Formula & Symmetry & Case & Theory & Remark & Result \\
\hline
BaFe2Al9 & P6/mmm & Co substituting for Fe, 1 in 4 & DFT (r2SCAN) & - & lattice constant a 7.921 Å; c 3.942 Å; ⟨d⟩ from the doped site to its 9 NNs 2.453 Å; atomic volume change ΔΩ/Ω$_{0}$ -0.380 % \\
NiAs-type LaI & - & (11$\bar{2}$0) surface, 8.0 Å thick film & DFT (PBE) & - & mean density of states in a window of roughly ±0.2 eV centred on E$_{F}$ 1.016 states/eV per atom \\
Nb$_{2}$TaN$_{3}$ & - & slab cut parallel to the (10$\bar{1}$0) plane, film thickness ca. 7 Å, Miller–Bravais indices {11-20} in the hexagonal parent, As substitution at the outermost N positions & DFT (r2SCAN) & - & work function φ 4.26 eV \\
PbGe3STe3 & Pm & - & DFT (PBE) & doubtful: it includes the strain energy of another functional's geometry & ΔE$_{f}$ -0.14 eV atom⁻¹ \\
monoclinic HfO$_{2}$ & P2$_{1}$/c, no. 14 & (001) surface, 7.8 Å thick film & DFT (r2SCAN) & doubtful: it includes the strain energy of another functional's geometry & surface energy σ 1.65 J/m2 \\
rhombohedral Ga$_{2}$CS & R3m, no. 160 & (11$\bar{2}$0) surface, 5.3 Å thick film & DFT (PBE) & - & average nearest-neighbor distance 2.077 Å; slab thickness d between the centres of the outermost atoms 3.902 Å; shortest interatomic distance 1.946 Å \\
monoclinic ReCsN$_{2}$F$_{2}$ & C2/c, no. 15 & (001) surface, 12.2 Å thick film & DFT (PBEsol) & - & IP 5.14 eV \\
tetragonal TlAuSe$_{2}$ & I$\bar{4}$m2, no. 119 & - & DFT (PBEsol) & - & V/N 24.4 Å³/atom \\
trigonal Sn$_{3}$Ag$_{5}$Pd$_{3}$Co & P3m1, no. 156 & - & DFT (PBE) & doubtful: it includes the strain energy of another functional's geometry & enthalpy of mixing ΔH$_{mix}$ from the P3m1 end members Co$_{4}$Ag$_{5}$Sn$_{3}$ and Pd$_{4}$Ag$_{5}$Sn$_{3}$ 16.13 meV/atom \\
TaMoS2Se2 & P3m1 & Bi substituting for Se (next to 3 Mo), 1 in 8 & MACE-MPA-0 (machine-learned potential) & doubtful: it includes the strain energy of another functional's geometry & substitution energy 1.86 eV \\
monoclinic Pd$_{3}$NiPt$_{4}$Si$_{8}$ & Pm, no. 6 & - & DFT (PBEsol) & - & V/N 14.4 Å³/atom \\
rhombohedral TaS$_{2}$ & R$\bar{3}$m, no. 166 & ultrathin sheet, 1-layer-thick film & PBE+D3(BJ) & - & cleavage energy E$_{cl}$ 0.53 J/m2 \\
Cs2SnBrClI4 & I4mm & - & B3LYP & - & calculated maximum gap around the Fermi energy 2.228 eV; calculated energy gap between occupied and unoccupied states 1.643 eV \\
Ru2GeSi & P4/mmm & (110) surface, 6.3 Å film & DFT (PBEsol) & - & surface energy σ 1.77 J/m2 \\
β-ZrSi & Cmcm & (010) surface, 10.0 Å film & WC & - & work function φ 3.27 eV \\
tetragonal Ag$_{2}$BaO$_{2}$ & I4$_{1}$/amd, no. 141 & neutral Ag self-interstitial (Ag$_\text{i}$), relative to the pure elements, supercell of 30 atoms & PET-OMAD-S+D3(BJ) (machine-learned potential) & - & formation energy E$_{f}$ 1.63 eV \\